r²SCAN+rVV10 predicts that Li₈Se₃S in Pm3̄m, no. 221 (remark: doubtful: it includes the strain energy of another functional's geometry) has an alloy formation enthalpy from the Fm3̄m parent compounds Li₂S and Li₂Se of 4.738 meV per atom. PET-OMat-S (machine-learned potential) predicts that Li₄SeS in P4/mmm, no. 123 has an alloy formation enthalpy from the Fm3̄m parent compounds Li₂S and Li₂Se of 6.709 meV per atom. r²SCAN+rVV10 predicts that Li8SeS3 in Pm-3m (remark: doubtful: it includes the strain energy of another functional's geometry) has an alloy formation enthalpy from the Fm3̄m parent compounds Li₂S and Li₂Se of 5.139 meV per atom.